First-principles data

TASK on r2SCAN+rVV10 geometries run on 2H-MoTe2 (P63/mmc) with N on 2.08% of the Te sites (5.4×10²⁰ cm⁻³), bulk layered crystal, periodic array of neutral dopants, at the undoped r2SCAN+rVV10 lattice, no spin-orbit coupling (remark: not checked against measurements; its carriers are neither clearly free nor bound; the valence band edge is ill-defined) finished: calculated average majority-spin in-gap impurity band energy relative to the VBM = 0.13 eV, calculated lower edge of the majority-spin in-gap impurity band relative to the VBM = 0.04 eV, calculated upper edge of the majority-spin impurity band in the gap, measured from the valence band maximum = 0.22 eV, filling fraction of the dopant-induced majority-spin band in the gap = 89 %, N character of the majority-spin in-gap impurity band = 7 %, in-gap IB weight on the NN atoms of N (majority spin, ↑) = 16 %
TASK on r2SCAN geometries run on InP:Sn (F-43m, N_Sn = 3.1×10²⁰ cm⁻³, 1.56% of P sites), neutral dopant repeated periodically, cell clamped at the dopant-free r2SCAN+rVV10 lattice, SO coupling ignored (remark: not checked against measurements; its carriers are neither clearly free nor bound; the valence band edge is ill-defined) finished: calculated average majority-spin in-gap impurity band energy relative to the VBM = 0.12 eV, calculated lower edge of the majority-spin in-gap impurity band relative to the VBM = -0.01 eV, calculated upper edge of the majority-spin impurity band in the gap, measured from the valence band maximum = 0.23 eV, filling fraction of the dopant-induced majority-spin band in the gap = 97 %, Sn character of the majority-spin in-gap impurity band = 21 %, in-gap IB weight on the NN atoms of Sn (majority spin, ↑) = 16 %
HSE06 on r2SCAN geometries run on Zn2SnO4 (P4122) with W on 6.25% of the Zn sites (1.5×10²¹ cm⁻³), periodic array of neutral dopants, site beside 6 O, at the undoped r2SCAN lattice, site symmetry 2, no spin-orbit coupling (remark: not checked against measurements) finished: calculated average majority-spin in-gap impurity band energy relative to the VBM = 2.95 eV, calculated lower edge of the majority-spin in-gap impurity band relative to the VBM = 2.75 eV, calculated upper edge of the majority-spin impurity band in the gap, measured from the valence band maximum = 3.09 eV, filling fraction of the dopant-induced majority-spin band in the gap = 100 %, W character of the majority-spin in-gap impurity band = 78 %, in-gap IB weight on the NN atoms of W (majority spin, ↑) = 13 %